Task: estimate the r2SCAN result for Sn₂GeSi₅ in Cm.
Answer: volume 24 Å³/atom